{"compound": "Sr16Ti6IrNbO32", "space_group": "P-1", "method": "r2SCANh", "calculated Eg [eV]": 1.91}